Computed values

With r2SCAN, we obtain for Re2Ta (P-3m1, no. 164) an rms electron velocity at the Fermi level of 7.38 10⁵ m/s.

Calculations on K4Cs3I (R-3m, no. 166) with r2SCAN yield an rms electron velocity at the Fermi level of 5.51 10⁵ m/s and an intermediate-to-minimum plasma frequency ratio of 3.7.

With r2SCAN, we obtain for 3R-TaS2 (R3m) an rms electron velocity at the Fermi level of 2.99 10⁵ m/s and an average plasma frequency parallel to the layers calculated with r2SCAN of 3.70 eV.

Calculations on IrLuB2 (Pnma, no. 62) with r2SCAN yield an rms electron velocity at the Fermi level of 3.26 10⁵ m/s.

Calculations on TaNbSe (P4/nmm) with r2SCAN yield an rms electron velocity at the Fermi level of 3.56 10⁵ m/s and an average plasma frequency parallel to the layers calculated with r2SCAN of 3.39 eV.

With r2SCAN, we obtain for CaPdSn (Pnma) an rms electron velocity at the Fermi level of 5.99 10⁵ m/s and an ω_p,max/ω_p,min of 1.28.

Calculations on AlV4C3 MAX phase (P6_3/mmc, no. 194) with r2SCAN yield an rms electron velocity at the Fermi level of 2.55 10⁵ m/s.

Calculations on Nb5Ge3 (I4/mcm) with r2SCAN yield an rms electron velocity at the Fermi level of 3.29 10⁵ m/s.